Relaxed structures from a DFT study of interstitial C near the interface of SiO2 on the polar faces of 4H-SiC (model 3)

They can include metastable forms and reference structures, such as a clean host or a free molecule. Learned potentials proposed many of the starting structures, and made any amorphous part.

A periodic cell (C92H8O62Si119, charge -2), relaxed in r2SCAN:
281
Lattice="11.0972 0 0 -0.4268 11.089 0 -0.2774 0.1456 26.3739" pbc="T T T"
C 4.113 4.507 0.631
C 3.304 7.491 0.619
C 0.044 0.07 0.736
C 8.04 0.816 0.655
C 5.029 1.539 0.703
C 10.134 3.033 0.716
C 7.12 3.778 0.681
C 1.163 5.24 0.743
C 5.524 9.669 0.678
C 1.962 2.199 0.752
C 9.302 5.983 0.772
C 6.32 6.727 0.767
C 0.347 8.186 0.782
C 8.524 8.995 0.802
C 2.421 10.423 0.831
Si 3.717 2.765 1.245
Si 9.778 1.283 1.261
Si 6.738 2.042 1.306
Si 0.73 3.517 1.328
Si 8.844 4.259 1.302
Si 5.843 5 1.309
Si 2.872 5.753 1.282
Si 8.037 7.219 1.334
Si 5.03 7.961 1.311
Si 4.196 10.898 1.278
Si -0.1 6.471 1.355
Si 2.043 8.667 1.366
Si 10.239 9.46 1.392
Si 7.191 10.206 1.351
Si 1.629 0.556 1.61
C 9.734 1.291 3.189
C 6.729 2.033 3.195
C 3.723 2.771 3.171
C 0.749 3.513 3.223
C 8.855 4.251 3.202
C 5.859 4.995 3.198
C 2.886 5.743 3.189
C -0.095 6.472 3.241
C 8.023 7.23 3.221
C 5.019 7.957 3.204
C 7.175 10.178 3.227
C 4.172 10.899 3.194
C 2.045 8.678 3.255
C 10.183 9.439 3.272
C 1.618 0.556 3.401
Si 6.306 0.309 3.842
Si 8.442 2.523 3.829
Si 5.438 3.268 3.82
Si 2.459 4.013 3.832
Si 7.578 5.489 3.833
Si 4.586 6.23 3.837
Si 6.732 8.446 3.845
Si 3.346 1.058 3.885
Si 0.314 1.806 3.899
Si 10.565 4.749 3.853
Si 1.611 6.957 3.871
Si 9.73 7.709 3.872
Si 3.747 9.181 3.861
Si 0.772 9.898 3.938
Si 8.886 10.667 3.863
C 6.301 0.305 5.733
C 8.437 2.523 5.726
C 5.442 3.267 5.717
C 2.461 4.01 5.733
C 10.571 4.75 5.747
C 7.578 5.486 5.728
C 4.587 6.228 5.73
C 6.724 8.439 5.736
C 3.33 1.056 5.768
C 0.322 1.798 5.777
C 1.611 6.961 5.762
C 9.72 7.706 5.761
C 3.741 9.183 5.753
C 0.764 9.911 5.808
C 8.871 10.659 5.754
Si 1.612 0.563 6.403
Si 9.714 1.296 6.381
Si 6.724 2.034 6.351
Si 3.742 2.785 6.374
Si 0.755 3.524 6.387
Si 8.862 4.253 6.357
Si 5.866 4.994 6.354
Si 2.888 5.731 6.381
Si -0.097 6.475 6.39
Si 8.008 7.21 6.37
Si 5.016 7.947 6.375
Si 2.042 8.679 6.411
Si 10.146 9.426 6.406
Si 7.157 10.16 6.366
Si 4.173 10.904 6.384
C 6.717 2.031 8.228
C 8.866 4.256 8.233
C 5.86 4.994 8.234
C 8.01 7.212 8.248
C 7.152 10.152 8.244
C 1.605 0.562 8.29
C 9.714 1.291 8.251
C 3.732 2.783 8.251
C 0.756 3.521 8.271
C 2.882 5.731 8.268
C -0.094 6.482 8.275
C 5.008 7.941 8.258
C 2.034 8.682 8.294
C 10.146 9.429 8.286
C 4.16 10.9 8.26
Si 7.151 3.766 8.849
Si 10.987 0.066 8.928
Si 8.005 0.792 8.86
Si 4.999 1.544 8.877
Si 2.037 2.291 8.922
Si 10.138 3.016 8.884
Si 4.155 4.498 8.906
Si 1.177 5.247 8.917
Si 9.293 5.984 8.889
Si 6.304 6.717 8.881
Si 3.304 7.446 8.93
Si 0.326 8.205 8.945
Si 8.442 8.932 8.911
Si 5.442 9.665 8.887
Si 2.454 10.409 8.919
C 7.994 0.78 10.72
C 7.151 3.766 10.706
C 10.979 0.074 10.827
C 4.983 1.539 10.752
C 2.038 2.294 10.819
C 10.133 3.008 10.758
C 4.146 4.497 10.797
C 1.169 5.248 10.807
C 9.305 5.987 10.764
C 6.308 6.717 10.751
C 3.29 7.439 10.833
C 8.452 8.928 10.797
C 5.435 9.655 10.765
C 2.447 10.41 10.808
C 0.328 8.218 10.857
Si 6.713 2.03 11.286
Si 1.598 0.565 11.44
Si 9.658 1.3 11.425
Si 0.73 3.521 11.412
Si 8.857 4.259 11.357
Si 5.878 4.991 11.366
Si 8.018 7.186 11.434
Si 5.017 7.921 11.402
Si 7.152 10.148 11.378
Si 4.162 10.895 11.397
Si 3.751 2.785 11.485
Si 2.864 5.705 11.488
Si -0.103 6.485 11.46
Si 2.039 8.7 11.501
Si 10.137 9.448 11.509
C 6.701 1.997 13.078
C 8.879 4.259 13.175
C 5.854 4.986 13.182
C 7.129 10.126 13.242
C 1.596 0.59 13.318
C 9.605 1.298 13.327
C 0.702 3.52 13.279
C 8.026 7.168 13.291
C 5.016 7.888 13.269
C 4.173 10.884 13.275
C 3.772 2.778 13.449
C 2.846 5.682 13.436
C -0.082 6.495 13.358
C 2.068 8.722 13.438
C 10.148 9.47 13.467
Si 6.311 0.338 13.759
Si 0.221 1.798 13.824
Si 6.746 8.362 13.817
Si 3.345 1.027 13.925
Si 8.254 2.645 13.896
Si 5.65 3.283 13.937
Si 10.501 4.764 13.866
Si 4.62 6.14 13.88
Si 2.371 3.914 14.045
Si 1.618 6.989 14.032
Si 9.682 7.689 13.983
Si 3.847 9.161 13.975
Si 8.768 10.671 13.98
Si 7.532 5.287 14.053
Si 0.789 9.998 14.068
C 7.122 3.58 15.153
O 6.406 0.504 15.379
O 0.068 1.858 15.435
O 6.704 8.283 15.446
O 10.298 4.828 15.491
O 4.76 5.961 15.501
H 9.662 7.641 15.466
O 3.394 0.837 15.55
O 4.214 9.138 15.61
O 8.449 10.693 15.614
O 2.018 3.636 15.68
O 1.684 7.15 15.671
O 0.986 10.25 15.716
H 7.152 3.642 16.233
Si 7.099 11.11 16.438
Si 0.959 2.655 16.516
Si 5.561 8.752 16.488
Si 2.36 0.177 16.608
Si 10.476 4.88 17.087
Si 4.674 6.075 17.099
Si 1.787 6.768 17.243
O 1.659 1.461 17.336
O 6.311 9.953 17.283
O 7.893 1.223 17.429
O -0.088 3.401 17.498
O 5.243 7.542 17.511
O 0.589 5.791 17.575
O 3.146 5.972 17.558
O 5.449 4.864 17.813
O 9.216 5.553 17.839
O 2.658 10.558 17.849
O 1.658 7.94 18.335
Si 7.624 1.682 18.935
O 7.016 3.182 18.997
Si 5.689 4.081 19.206
O 10.294 7.71 19.224
Si 9.422 6.323 19.285
Si 2.504 10.535 19.467
O 4.443 3.125 19.608
O 6.571 0.672 19.662
O 9.029 1.619 19.72
Si 0.709 8.196 19.666
O 7.945 6.766 19.762
O 3.801 9.676 19.936
O 1.105 9.797 19.885
O 2.998 0.941 20.129
O 10.054 5.156 20.198
O 5.914 5.182 20.371
O 5.702 7.84 20.527
Si 6.673 6.57 20.72
Si 3.852 2.163 20.787
Si 4.709 8.987 21.077
Si 6.353 0.622 21.278
Si 9.153 1.808 21.327
C 0.976 7.358 21.301
O 5.066 1.522 21.65
O 9.662 3.243 21.686
O 5.629 10.174 21.738
O 3.029 3.071 21.832
Si 10.441 4.789 21.759
O 7.669 1.327 21.924
O 0.042 6.573 21.877
O 10.146 0.679 21.959
O 3.691 8.276 22.105
O 2.97 5.731 22.203
O 0.774 4.183 22.291
O 7.156 6.473 22.264
Si 2.436 7.278 22.394
Si 2.331 4.298 22.623
O 9.453 5.222 22.984
O 8.781 9.666 23.234
Si 8.17 6.006 23.423
Si 9.523 11.099 23.393
O 2.053 7.541 24.004
O -0.111 11.065 24.095
O 8.7 7.298 24.235
O 2.624 4.23 24.253
Si 8.116 8.762 24.393
O 9.047 0.827 24.455
O 6.505 8.686 24.525
O 7.399 5.169 24.559
O 7.282 2.532 24.655
O 5.153 3.915 24.676
O 4.011 9.092 24.722
O 5.952 11.177 24.678
O 4.17 6.369 24.818
Si 3.876 4.789 25.128
Si 3.244 7.698 25.103
Si 7.62 1.05 25.166
Si 6.68 3.902 25.205
Si 5.42 9.716 25.192
Si 0.83 0.413 25.547
O 1.375 1.984 25.707
O 8.609 9.421 25.784
O 1.754 10.569 25.781
H 4.75 1.674 25.979
H 9.894 3.202 25.991
H 0.845 5.382 26.018
H 6.062 6.865 26.047
H 9.057 6.154 26.054
H 0.075 8.339 26.058

A periodic cell (C92H8O62Si119, charge -1, net moment 1 μB), relaxed in r2SCAN:
281
Lattice="11.0972 0 0 -0.4268 11.089 0 -0.2774 0.1456 26.3739" pbc="T T T"
C 4.121 4.49 0.629
C 3.284 7.478 0.612
C 0.039 0.051 0.741
C 8.038 0.791 0.664
C 5.029 1.523 0.698
C 1.959 2.181 0.748
C 10.132 3.013 0.72
C 7.13 3.764 0.673
C 1.161 5.222 0.743
C 5.518 9.65 0.687
C 9.3 5.966 0.784
C 6.317 6.71 0.765
C 0.338 8.172 0.784
C 8.513 8.983 0.816
C 2.417 10.408 0.835
Si 3.717 2.75 1.236
Si 9.775 1.263 1.264
Si 6.739 2.027 1.3
Si 0.73 3.499 1.325
Si 8.846 4.241 1.306
Si 5.847 4.981 1.303
Si 2.871 5.738 1.274
Si 8.032 7.203 1.335
Si 5.017 7.941 1.303
Si 4.192 10.882 1.277
Si -0.1 6.455 1.356
Si 2.036 8.653 1.368
Si 10.233 9.444 1.396
Si 7.18 10.187 1.365
Si 1.626 0.541 1.611
C 9.733 1.276 3.193
C 6.73 2.02 3.193
C 3.724 2.756 3.167
C 0.75 3.497 3.223
C 8.857 4.236 3.206
C 5.862 4.979 3.196
C 2.886 5.728 3.186
C -0.094 6.458 3.244
C 8.021 7.216 3.225
C 5.016 7.94 3.202
C 7.171 10.164 3.239
C 4.171 10.886 3.196
C 2.042 8.665 3.259
C 10.181 9.424 3.277
C 1.616 0.541 3.403
Si 6.304 0.296 3.842
Si 8.442 2.508 3.827
Si 5.439 3.254 3.814
Si 2.461 3.998 3.825
Si 7.58 5.474 3.83
Si 4.587 6.214 3.83
Si 6.729 8.432 3.844
Si 3.346 1.044 3.881
Si 0.314 1.792 3.897
Si 10.568 4.735 3.85
Si 1.613 6.943 3.867
Si 9.73 7.695 3.871
Si 3.746 9.167 3.857
Si 0.771 9.884 3.938
Si 8.884 10.652 3.866
C 6.305 0.292 5.737
C 8.441 2.51 5.729
C 5.446 3.253 5.716
C 2.465 3.997 5.73
C 10.575 4.738 5.747
C 7.582 5.474 5.728
C 4.591 6.215 5.727
C 6.727 8.427 5.739
C 3.332 1.042 5.768
C 0.324 1.786 5.779
C 1.614 6.949 5.761
C 9.724 7.694 5.764
C 3.744 9.171 5.754
C 0.764 9.899 5.813
C 8.874 10.646 5.76
Si 6.728 2.02 6.346
Si 5.87 4.982 6.344
Si 1.614 0.551 6.4
Si 9.717 1.283 6.379
Si 3.745 2.771 6.365
Si 0.761 3.512 6.38
Si 8.867 4.241 6.351
Si 2.891 5.719 6.371
Si -0.092 6.463 6.383
Si 8.012 7.199 6.364
Si 5.019 7.935 6.368
Si 2.044 8.668 6.406
Si 10.147 9.414 6.408
Si 7.161 10.147 6.368
Si 4.176 10.892 6.38
C 6.725 2.016 8.228
C 3.738 2.77 8.246
C 8.874 4.245 8.233
C 5.867 4.984 8.23
C 8.017 7.202 8.248
C 1.608 0.553 8.293
C 9.72 1.278 8.255
C 0.765 3.511 8.268
C 2.887 5.722 8.261
C -0.087 6.473 8.273
C 5.015 7.932 8.256
C 2.039 8.674 8.295
C 10.148 9.418 8.299
C 7.161 10.139 8.256
C 4.168 10.89 8.261
Si 7.158 3.751 8.832
Si 10.993 0.056 8.931
Si 8.013 0.78 8.863
Si 5.008 1.534 8.87
Si 2.045 2.281 8.916
Si 10.15 3.001 8.872
Si 4.158 4.486 8.883
Si 1.184 5.237 8.908
Si 9.302 5.977 8.877
Si 6.312 6.71 8.868
Si 3.312 7.437 8.918
Si 0.332 8.194 8.943
Si 8.447 8.914 8.921
Si 5.449 9.655 8.885
Si 2.462 10.403 8.913
C 8.006 0.769 10.735
C 10.149 2.991 10.749
C 7.159 3.754 10.694
C 6.32 6.714 10.746
C -0.111 0.064 10.841
C 4.998 1.534 10.752
C 2.047 2.288 10.822
C 4.151 4.487 10.773
C 1.177 5.24 10.803
C 9.317 5.982 10.759
C 3.302 7.433 10.824
C 8.458 8.905 10.835
C 5.446 9.649 10.77
C 2.459 10.411 10.803
C 0.338 8.209 10.861
Si 6.724 2.021 11.286
Si 8.877 4.244 11.303
Si 5.875 4.986 11.312
Si 1.611 0.561 11.443
Si 9.67 1.293 11.43
Si 0.741 3.515 11.409
Si 8.025 7.158 11.44
Si 5.024 7.918 11.395
Si 7.157 10.138 11.393
Si 4.174 10.892 11.394
Si 3.764 2.779 11.467
Si 2.877 5.699 11.464
Si -0.088 6.475 11.458
Si 2.054 8.703 11.482
Si 10.154 9.437 11.521
C 6.717 2.002 13.094
C 8.897 4.254 13.117
C 5.855 4.994 13.128
C 1.612 0.595 13.324
C 0.709 3.521 13.284
C 5.03 7.885 13.267
C 7.144 10.114 13.265
C 4.194 10.89 13.276
C 9.617 1.303 13.354
C 3.794 2.786 13.443
C 2.869 5.675 13.403
C -0.066 6.482 13.371
C 8.03 7.114 13.365
C 2.086 8.734 13.399
C 10.162 9.464 13.485
Si 6.327 0.339 13.779
Si 0.244 1.801 13.848
Si 3.366 1.031 13.927
Si 8.284 2.659 13.862
Si 5.648 3.306 13.894
Si 10.503 4.752 13.879
Si 7.538 5.268 13.883
Si 4.625 6.144 13.874
Si 6.741 8.356 13.851
Si 2.389 3.923 14.034
Si 1.657 6.998 13.986
Si 9.722 7.683 14.02
Si 3.856 9.166 13.964
Si 8.783 10.665 14.005
Si 0.821 9.998 14.077
C 7.164 3.734 15.11
O 6.46 0.572 15.392
O 3.44 0.858 15.547
O 0.099 1.882 15.457
O 10.142 4.762 15.489
O 4.816 5.945 15.487
H 9.711 7.641 15.501
O 6.704 8.259 15.474
O 1.83 7.215 15.583
O 4.233 9.165 15.592
O 8.463 10.685 15.637
O 2.061 3.648 15.663
O 1.05 10.256 15.716
H 7.171 3.733 16.196
Si 1.024 2.667 16.526
Si 5.549 8.759 16.502
Si 7.12 11.119 16.465
Si 2.427 0.179 16.62
Si 10.48 4.884 17.074
Si 4.648 6.078 17.092
Si 1.802 6.834 17.157
O 1.713 1.464 17.334
O 0.522 5.937 17.308
O 6.304 9.966 17.28
O 7.934 1.216 17.467
O 0.022 3.458 17.511
O 3.113 5.973 17.501
O 5.208 7.55 17.508
O 5.423 4.877 17.819
O 2.767 10.593 17.852
O 9.285 5.458 17.992
O 1.63 8.098 18.108
Si 7.613 1.708 18.957
O 6.998 3.198 18.961
Si 5.684 4.112 19.219
O 10.41 7.685 19.269
Si 9.535 6.321 19.384
Si 2.55 10.544 19.469
Si 0.861 8.223 19.567
O 6.569 0.697 19.684
O 4.449 3.167 19.661
O 9.01 1.698 19.779
O 8.053 6.786 19.829
O 1.118 9.85 19.828
O 3.81 9.656 19.99
O 3.029 0.953 20.113
O 1.602 5.977 20.182
O 5.985 5.207 20.363
O 10.131 5.22 20.413
O 5.791 7.862 20.519
Si 6.746 6.585 20.738
Si 3.838 2.177 20.803
C 1.582 7.149 20.808
Si 4.756 8.962 21.103
Si 6.316 0.616 21.297
Si 9.097 1.715 21.389
O 5.048 1.532 21.675
O 2.944 3.019 21.843
Si 10.388 4.546 21.845
O 5.651 10.173 21.751
O 9.567 3.149 21.903
O 10.122 0.606 21.964
O 7.631 1.287 21.975
O 3.86 8.232 22.212
O 3.163 5.658 22.338
O 7.212 6.44 22.291
Si 2.586 7.199 22.325
O 0.78 4.309 22.391
Si 2.373 4.292 22.655
O 9.671 5.482 22.94
O 8.751 9.618 23.253
Si 8.257 6.01 23.432
Si 9.51 11.04 23.418
O 2.058 7.536 23.912
O -0.121 11.023 24.103
O 2.645 4.164 24.291
O 8.664 7.281 24.331
O 9.038 0.808 24.45
Si 8.063 8.743 24.424
O 7.621 4.994 24.491
O 6.456 8.639 24.529
O 5.215 4.016 24.643
O 7.213 2.457 24.662
O 3.961 9.112 24.749
O 5.951 11.127 24.679
O 4.144 6.383 24.843
Si 3.891 4.796 25.128
Si 3.198 7.702 25.073
Si 7.609 0.999 25.178
Si 6.722 3.875 25.19
Si 5.389 9.688 25.202
Si 0.824 0.39 25.552
O 1.362 1.962 25.705
O 8.549 9.445 25.793
O 1.746 10.548 25.786
H 4.753 1.656 25.973
H 9.889 3.182 25.995
H 0.842 5.364 26.017
H 6.054 6.852 26.044
H 9.055 6.132 26.068
H 0.067 8.327 26.06

A periodic cell (C92H8O62Si119, charge -1, net moment 1 μB), relaxed in r2SCAN:
281
Lattice="11.0972 0 0 -0.4268 11.089 0 -0.2774 0.1456 26.3739" pbc="T T T"
C 4.108 4.478 0.61
C 3.289 7.465 0.591
C 0.042 0.036 0.739
C 8.039 0.773 0.651
C 5.027 1.506 0.697
C 1.957 2.168 0.746
C 10.128 2.999 0.716
C 7.115 3.736 0.682
C 1.154 5.21 0.738
C 5.513 9.631 0.669
C 9.295 5.949 0.784
C 6.313 6.69 0.762
C 0.338 8.157 0.783
C 8.517 8.958 0.818
C 2.419 10.394 0.837
Si 3.714 2.736 1.232
Si 9.774 1.249 1.259
Si 6.737 2.003 1.303
Si 0.725 3.486 1.323
Si 8.838 4.224 1.303
Si 5.838 4.964 1.299
Si 2.865 5.727 1.264
Si 8.029 7.185 1.339
Si 5.017 7.926 1.296
Si 4.193 10.866 1.275
Si -0.106 6.441 1.355
Si 2.037 8.638 1.361
Si 10.234 9.43 1.397
Si 7.181 10.169 1.35
Si 1.626 0.528 1.611
C 9.732 1.265 3.19
C 6.728 2.005 3.195
C 3.722 2.748 3.162
C 0.747 3.488 3.22
C 8.853 4.224 3.204
C 5.856 4.968 3.192
C 2.884 5.72 3.178
C -0.097 6.449 3.243
C 8.018 7.204 3.227
C 5.013 7.931 3.196
C 7.17 10.151 3.229
C 4.172 10.875 3.194
C 2.042 8.654 3.254
C 10.181 9.415 3.278
C 1.616 0.532 3.402
Si 6.304 0.284 3.841
Si 8.44 2.498 3.827
Si 5.438 3.243 3.813
Si 2.459 3.991 3.821
Si 10.564 4.726 3.849
Si 7.576 5.463 3.829
Si 4.584 6.206 3.827
Si 6.726 8.422 3.841
Si 3.346 1.036 3.878
Si 0.313 1.783 3.896
Si 1.61 6.934 3.864
Si 9.728 7.686 3.871
Si 3.745 9.157 3.854
Si 0.771 9.875 3.937
Si 8.883 10.643 3.862
C 6.304 0.287 5.736
C 8.439 2.506 5.728
C 5.444 3.249 5.714
C 2.463 3.994 5.727
C 10.573 4.734 5.746
C 7.58 5.469 5.728
C 4.589 6.211 5.725
C 6.725 8.423 5.737
C 3.332 1.039 5.766
C 0.323 1.782 5.778
C 1.612 6.946 5.759
C 9.722 7.69 5.764
C 3.742 9.167 5.752
C 0.764 9.896 5.812
C 8.872 10.642 5.757
Si 6.726 2.017 6.345
Si 5.869 4.979 6.345
Si 1.613 0.549 6.4
Si 9.716 1.28 6.378
Si 3.743 2.769 6.364
Si 0.759 3.51 6.38
Si 8.866 4.238 6.352
Si 2.889 5.716 6.371
Si -0.094 6.46 6.384
Si 8.01 7.195 6.363
Si 5.017 7.931 6.367
Si 2.043 8.665 6.406
Si 10.146 9.411 6.407
Si 7.16 10.143 6.367
Si 4.174 10.889 6.379
C 6.724 2.02 8.228
C 3.736 2.773 8.246
C 8.874 4.248 8.234
C 5.867 4.985 8.231
C 8.017 7.203 8.248
C 1.607 0.556 8.293
C 9.719 1.281 8.254
C 0.763 3.515 8.269
C 2.885 5.725 8.261
C -0.088 6.475 8.275
C 5.013 7.933 8.256
C 2.038 8.675 8.295
C 10.148 9.42 8.297
C 7.16 10.14 8.254
C 4.166 10.892 8.26
Si 7.16 3.755 8.837
Si 10.991 0.059 8.928
Si 8.011 0.784 8.861
Si 5.006 1.538 8.87
Si 2.041 2.286 8.918
Si 10.148 3.006 8.876
Si 4.157 4.491 8.884
Si 1.183 5.241 8.912
Si 9.301 5.979 8.882
Si 6.311 6.713 8.868
Si 3.309 7.44 8.921
Si 0.332 8.197 8.945
Si 8.446 8.916 8.92
Si 5.447 9.659 8.883
Si 2.46 10.404 8.915
C 8.003 0.778 10.73
C 7.166 3.763 10.7
C 6.32 6.722 10.744
C -0.114 0.073 10.836
C 4.995 1.543 10.753
C 2.043 2.3 10.824
C 10.148 3.002 10.754
C 4.15 4.499 10.773
C 1.178 5.251 10.809
C 9.318 5.989 10.765
C 3.301 7.441 10.829
C 8.457 8.912 10.833
C 5.444 9.657 10.766
C 2.455 10.416 10.807
C 0.337 8.218 10.863
Si 6.723 2.03 11.285
Si 8.884 4.256 11.325
Si 5.877 4.994 11.31
Si 1.605 0.571 11.438
Si 9.667 1.302 11.427
Si 0.737 3.53 11.421
Si 8.026 7.167 11.441
Si 5.025 7.927 11.393
Si 7.156 10.147 11.387
Si 4.171 10.899 11.392
Si 3.76 2.794 11.464
Si 2.876 5.709 11.474
Si -0.087 6.486 11.466
Si 2.051 8.707 11.493
Si 10.152 9.447 11.519
C 6.716 2.015 13.093
C 8.911 4.273 13.149
C 5.86 5.003 13.124
C 1.605 0.611 13.315
C 9.612 1.316 13.346
C 0.702 3.544 13.298
C 5.031 7.899 13.263
C 7.142 10.129 13.256
C 4.189 10.9 13.273
C 3.79 2.809 13.432
C 2.871 5.691 13.424
C -0.065 6.506 13.374
C 8.031 7.128 13.365
C 2.084 8.739 13.424
C 10.16 9.482 13.48
Si 6.323 0.35 13.771
Si 0.236 1.82 13.845
Si 6.744 8.373 13.843
Si 3.359 1.057 13.898
Si 8.284 2.671 13.867
Si 5.646 3.318 13.891
Si 10.511 4.793 13.936
Si 7.537 5.282 13.893
Si 4.636 6.157 13.868
Si 1.649 7.005 14.017
Si 9.721 7.704 14.024
Si 3.857 9.176 13.969
Si 8.78 10.681 13.999
Si 2.38 3.935 14.05
Si 0.818 10.018 14.075
C 7.159 3.742 15.114
O 6.443 0.568 15.384
O 3.423 0.937 15.516
O 0.067 1.896 15.451
O 4.876 5.966 15.475
H 9.708 7.679 15.504
O 6.715 8.29 15.465
O 10.221 4.92 15.56
O 1.764 7.164 15.637
O 4.233 9.154 15.597
O 8.457 10.706 15.629
O 2.026 3.666 15.676
O 1.053 10.29 15.711
H 7.166 3.736 16.199
Si 0.96 2.701 16.535
Si 5.562 8.77 16.5
Si 7.109 11.126 16.454
Si 2.421 0.248 16.58
Si 4.755 6.071 17.082
Si 10.492 4.977 17.191
Si 1.892 6.782 17.207
O 1.679 1.495 17.327
O 6.303 9.978 17.282
O 7.895 1.228 17.457
O -0.078 3.457 17.506
O 0.712 5.802 17.55
O 3.226 5.931 17.498
O 5.266 7.553 17.512
O 5.562 4.879 17.786
O 2.86 10.679 17.751
O 9.374 5.672 18.098
O 1.858 8.024 18.221
Si 7.606 1.658 18.969
O 7.083 3.18 19.015
O 10.478 7.818 18.994
Si 5.814 4.158 19.214
Si 2.646 10.636 19.357
Si 0.837 8.388 19.472
Si 9.764 6.436 19.639
O 6.508 0.691 19.691
O 4.533 3.279 19.676
O 1.181 9.991 19.652
O 9.004 1.519 19.767
O 3.855 9.669 19.843
O 3.155 1.022 20.044
O 8.264 6.913 20.118
O 10.095 4.897 20.27
O 6.139 5.289 20.305
O 5.803 7.89 20.561
Si 3.904 2.261 20.781
Si 6.839 6.664 20.8
Si 4.679 8.954 21.035
C 0.896 7.571 21.121
Si 6.267 0.592 21.308
O -0.26 6.888 21.268
Si 9.097 1.549 21.373
O 5.083 1.621 21.699
O 2.947 3.099 21.771
Si 10.283 4.404 21.789
O 5.473 10.176 21.78
O 10.148 0.465 21.941
O 9.536 2.97 21.906
O 7.641 1.115 21.983
O 3.586 8.226 21.964
O 2.78 5.749 22.133
Si 2.281 7.308 22.309
O 0.674 4.183 22.381
O 7.077 6.475 22.4
Si 2.258 4.299 22.61
O 9.457 5.251 22.879
O 8.773 9.552 23.266
Si 9.529 10.97 23.42
Si 8.178 5.966 23.451
O 1.996 7.562 23.948
O -0.104 10.986 24.108
O 2.628 4.208 24.216
O 8.731 7.216 24.311
O 9.052 0.761 24.435
Si 8.108 8.671 24.436
O 7.504 5.049 24.578
O 6.499 8.595 24.56
O 7.245 2.452 24.651
O 5.172 3.929 24.652
O 4.004 9.058 24.675
O 5.969 11.099 24.665
O 4.12 6.351 24.772
Si 3.874 4.772 25.103
Si 3.201 7.682 25.05
Si 7.624 0.98 25.157
Si 6.687 3.838 25.206
Si 5.413 9.655 25.183
Si 0.832 0.372 25.552
O 1.367 1.948 25.7
O 8.595 9.384 25.8
O 1.76 10.537 25.786
H 4.754 1.635 25.972
H 9.885 3.169 25.99
H 0.829 5.354 26.013
H 6.057 6.829 26.042
H 9.048 6.121 26.068
H 0.064 8.313 26.059
